Simulation summary

[BEEF-vdW] tetragonal Ta4PtNi (P4/mcc, #124), (101) surface, 3.9 Å thick: workfunction = 4.5 eV
[r²SCAN] Y2PdAg (P4/mmm): D(E) averaged from about 0.4 eV below to about 0.4 eV above E_F = 0.660 states/eV per atom
[GGA-PBEsol] L12 Pt3Ag (Pm-3m), Be substituting for Ag, 1 in 8: substitutional energy = -1.1 eV
[DSH] monoclinic Mg3Ga2GeO8 (Cm, #8), neutral vacant O site (Vac_{O}) (site 8 of 8), 28-atom simulation cell (remark: doubtful): theoretical largest eigenvalue gap in the neighborhood of the Fermi level = 2.454 eV
[r²SCAN+rVV10] WVS2Se2 (P3m1), neutral S-on-W antisite (next to 6 Se), 36-atom cell: D(E) averaged from about 0.4 eV below to about 0.4 eV above E_F = 0.302 states/eV per atom, spin polarization around the Fermi energy = -26.32 %, net μ_spin per cell = 5.767 Bohr magnetons, maximum local spin moment = 0.989 Bohr magnetons
[r²SCAN] tetragonal RbNaMg2P2 (P4mm, #99), Cs on the Rb site (Cs_{Rb}), sublattice concentration 1/8: substitutional energy = 0.1 eV
[SevenNet-0 (machine-learned potential)] tetragonal Zr4H3F (I-42m, #121) (remark: doubtful: the cell and its end members may not have kept one structure): alloy formation enthalpy from the P42/mmc parent compounds ZrH and ZrF = 30.44 meV atom⁻¹
[HSE] tetragonal BaSrGa2Al2 (P4mm, #99), neutral vacant Ga site (Vac_{Ga}) (site 1 of 2), 24-atom simulation cell: D(E) averaged from about 0.4 eV below to about 0.4 eV above E_F = 0.364 states/eV per atom
[DFT-LDA] Ga5BAs6 (P1), Si substituting for As (site 5 of 6), 1 in 24 (remark: doubtful: it includes the strain energy of another functional's geometry): substitutional energy = 0.7 eV
[r²SCAN-L] tetragonal Sc5GeS4 (I4/m, #87), (001) surface, 10.4 Å thick (remark: doubtful: it includes the strain energy of another functional's geometry): surface energy = 0.7 J/m²
[vdW-DF3-opt2] Hf4SiC2 (Cmcm): D(E) averaged from about 0.4 eV below to about 0.4 eV above E_F = 0.411 states/eV per atom
[GGA-PBEsol] ZrNi3Ge2Si2 (Pm): cell parameter a = 4.844 angstrom, b-axis lattice constant = 3.806 angstrom, cell length c = 6.086 angstrom
[HSE] monoclinic Pd4Cu3In2 (C2/m, #12), neutral Cu antisite on the In site (Cu_{In}), 36-atom simulation cell: D(E) averaged from about 0.4 eV below to about 0.4 eV above E_F = 0.296 states/eV per atom
[HSE06+D3] rhombohedral HfSeH2 (R-3m, #166), freestanding sheet, 1 monolayer: thickness between the outermost atoms = 6.498 angstrom, cell parameter a = 3.458 angstrom
[HSE] stannite Cu2ZnSnS4, Cd on the Cu site (Cd_{Cu}), sublattice concentration 1/10: theoretical largest eigenvalue gap in the neighborhood of the Fermi level = 0.937 eV, theoretical highest occupied to lowest unoccupied eigenvalue gap = 0.000 eV
[HSE] triclinic RbBr4 (P1, #1), I on the Br site (I_{Br}) (site 1 of 8), sublattice concentration 1/24 (remark: doubtful: this method may have relaxed the cell to another structure than the given one): theoretical largest eigenvalue gap in the neighborhood of the Fermi level = 3.171 eV, theoretical highest occupied to lowest unoccupied eigenvalue gap = 3.171 eV